Calculated properties

[DFT-r2SCAN] molybdenum nitride (MoN) (Pnma), V_N–He complex (remark: not checked against measurements): log10 of the vacancies per host atom needed to trap half of the He (100 °C) = -10.6, log10 of the vacancies per host atom needed to trap half of the He (400 °C) = -6.4, log10 of the vacancies per host atom needed to trap half of the He (800 °C) = -4.4
[PBEsol on rescaled r2SCAN geometries] RhAl (Pm-3m), He trapped at a vacancy of Rh (remark: not checked against measurements): log10 of the vacancies per host atom needed to trap half of the He (100 °C) = -53.0, log10 of the vacancies per host atom needed to trap half of the He (400 °C) = -29.0, log10 of the vacancies per host atom needed to trap half of the He (800 °C) = -17.9
[RPBE on rescaled r2SCAN geometries] tantalum carbide (TaC) (Fm-3m), V_C–He complex (remark: not checked against measurements): log10 of the vacancies per host atom needed to trap half of the He (100 °C) = -29.7, log10 of the vacancies per host atom needed to trap half of the He (400 °C) = -17.1, log10 of the vacancies per host atom needed to trap half of the He (800 °C) = -11.3
[PBEsol on rescaled r2SCAN geometries] ruthenium oxide (RuO2) (P42/mnm), V_Ru–He complex (remark: not checked against measurements; run without spin, though r2SCAN would give the crystal moments): log10 of the vacancies per host atom needed to trap half of the He (100 °C) = -20.9, log10 of the vacancies per host atom needed to trap half of the He (400 °C) = -11.8, log10 of the vacancies per host atom needed to trap half of the He (800 °C) = -7.6